NbWS2Se2 (space group P3m1, trigonal), neutral selenium monovacancy (site 4 of 4), 48-atom cell, from the pure elements | optB88-vdW | ΔEf: 2.2 eV